Compound & Symmetry & Case & Functional & Remark & Result & measured \\
\hline
Mo$_3$S$_4$Se$_2$ & #8 & pressure: 6 GPa & HSE06+D3 & - & unit-cell parameter a 14.83 angstrom; lattice constant b 3.136 angstrom; c-axis lattice parameter 6.893 angstrom; ρ$_{calc}$ 6.361 g/cm3; mean nearest-neighbor separation 2.390 angstrom; d$_{min}$(Se–first shell) 2.480 angstrom & - \\
CTe$_2$ & #136 & - & PBEsol+D3 & doubtful: the gap is so narrow that the bands may be inverted & directionally averaged hole effective mass (harmonic mean) 0.384 m0 & - \\
Hg3Ga3Se4Te2 & - & sheet & r2SCAN meta-GGA & - & formation energy per atom -0.26 eV/atom & - \\
Cd$_2$AuAg$_7$Sb & #8 & with the lattice vectors of Ag$_7$AuGa$_2$Sb & HSE06 hybrid DFT & - & calculated band gap E$_g$ 0.00 eV & - \\
AgPdSr$_2$ & #225 & - & MACE-MPA-0 (machine-learned potential) & - & bulk elastic modulus 30 GPa & - \\
MnO & #8 & pressure: 6 GPa & BLYP & - & maximum site-projected spin moment 4.062 Bohr magnetons & MnO (Fm-3m) at ambient pressure: ordered moment 5 μB (for Mn, neutron diffraction) \\
monoclinic Te2SeSO8 & #8 & - & evGW0@r²SCAN & - & calculated band gap E$_g$ 4.78 eV & - \\
HfZn3AlGa2 & C2/c & - & r2SCAN meta-GGA & - & ρ$_{calc}$ 7.243 g/cm3; mean nearest-neighbor separation 2.746 angstrom; unit-cell parameter a 9.948 angstrom; lattice constant b 5.493 angstrom; c-axis lattice parameter 9.595 angstrom; β (conventional cell) 108.9 degrees & - \\
ordered Hf$_{0.5}$Ti$_{0.5}$As$_{0.5}$P$_{0.5}$ & #186 & - & r2SCAN meta-GGA & - & calculated band gap E$_g$ 0.00 eV & - \\
C$_5$H$_7$N$_{11}$O$_6$ & #2 & - & rVV10 & without LO-TO splitting & maximum zone-center phonon frequency (no LO-TO splitting) 3421 cm^-1 & - \\
Pt$_3$CoFe$_2$ & #65 & - & EAM (force field) & - & shear modulus (VRH average) 59.58 GPa; Young's modulus (Voigt–Reuss–Hill average) 163.9 GPa; polycrystalline Poisson's ratio ν (Hill average) 0.376; longitudinal sound velocity v$_l$ (polycrystalline) 4.286 km/s; polycrystalline transverse sound velocity 1.913 km/s; Debye temperature derived from elastic moduli 274.3 K & - \\
U2PdC2 & I4/mmm & - & DFT (PBEsol) & - & electronic density of states near the Fermi level (within about 0.2 eV) 1.888 states/eV per atom; spin polarization P close to the Fermi level 66.99 %; shear modulus (VRH average) 44.57 GPa; Young's modulus (Voigt–Reuss–Hill average) 123.0 GPa; C11 205.5 GPa; C12 168.2 GPa & - \\
PbCu$_4$SiS$_4$Se$_2$ & #8 & - & r2SCAN meta-GGA & - & unit-cell parameter a 6.647 angstrom; lattice constant b 11.59 angstrom; c-axis lattice parameter 6.644 angstrom; ρ$_{calc}$ 5.282 g/cm3; mean nearest-neighbor separation 2.259 angstrom; β (conventional cell) 107.6 degrees & - \\
NaAu3ZrTe4 & P-42m & -2.4% biaxial strain in the (100) plane & DFT (PBEsol) & - & average volume per atom 29.0 Å³/atom & - \\
TlZnN$_3$O$_6$ & #146 & - & vdW-DF-cx & - & calculated band gap E$_g$ 2.07 eV & - \\
WCa$_3$O$_6$ & #14 & - & mTASK & - & calculated min. direct gap 4.604 eV & - \\
ordered Ga$_{0.5}$Al$_{0.5}$P$_{0.25}$As$_{0.75}$ & #156 & under uniaxial strain of +2% in the [0001] direction, other dimensions fixed & HSE06 hybrid DFT & - & calculated band gap E$_g$ 1.75 eV & - \\
VBaO$_3$ & #11 & - & BEEF-vdW & - & magnetization M 0.20 Bohr magnetons per atom & - \\
Pd$_{11}$Mn & #71 & -0.8% equibiaxial strain in (001) & PET-OMat-S (machine-learned potential) & not the ground state & energy difference ΔE with respect to the unstrained lattice 0.720 meV atom⁻¹; mean biaxial stress (tension positive) -0.969 GPa & - \\
Pb2CdSnTe4 & R-3m & - & r2SCAN meta-GGA & - & C13 34.18 GPa; C33 66.23 GPa; C44 20.28 GPa; polycrystalline Poisson's ratio ν (Hill average) 0.321; longitudinal sound velocity v$_l$ (polycrystalline) 3.072 km/s; polycrystalline transverse sound velocity 1.577 km/s & - \\
CO2-III & Cmce & at 6 GPa & r2SCAN meta-GGA & - & effective mass of electrons 1.21 m0 & - \\
In$_2$Ga$_2$B$_2$AsSb$_5$ & #25 & pressure: 3 GPa & SCAN & - & electronic density of states near the Fermi level (within about 0.4 eV) 0.048 states/eV per atom & - \\
ordered GaP$_{0.25}$As$_{0.25}$Sb$_{0.5}$ & #121 & - & MGGAC & - & directionally averaged hole effective mass (harmonic mean) 0.197 m0 & - \\
Ni$_6$MnCo$_2$ & #12 & - & MS-B86bl & - & magnetization M 1.23 Bohr magnetons per atom & - \\
ordered Rb$_{0.4}$Na$_{0.6}$Br & #12 & [001] axis strained uniaxially by -0.5% & DFT (PBEsol) & - & directionally averaged hole effective mass (harmonic mean) 1.233 m0; energy difference ΔE with respect to the unstrained lattice 0.067 meV atom⁻¹; uniaxial stress (tension positive) -0.098 GPa & - \\
MoTi$_3$Ge$_2$ & #164 & - & DFT (PBEsol) & - & formation energy per atom -0.55 eV/atom & - \\
Zr$_2$Al$_2$BaO$_8$ & #147 & - & SevenNet-l3i5 (machine-learned potential) & - & lowest zone-center optical phonon frequency (negative if imaginary) 66.30 cm^-1 & - \\
In$_7$Te$_{10}$ & #155 & pressure: 3 GPa & CAM-B3LYP & - & calculated min. direct gap 4.335 eV & - \\
Zr$_3$Te$_2$ & #139 & +3% equibiaxial strain in (001) & r²SCAN+rVV10 & - & calculated band gap E$_g$ 0.00 eV & - \\
CdAgTlS$_2$ & #13 & - & DFT (PBEsol) & - & average volume per atom 24.8 Å³/atom & - \\
Ga4AsBi3 & R3m & - & MS0 & doubtful: it includes the strain energy of another functional's geometry & formation energy per atom -0.02 eV/atom & - \\
Ta6ZnAu & P4/mmm & - & r2SCAN meta-GGA & - & average volume per atom 17.4 Å³/atom & - \\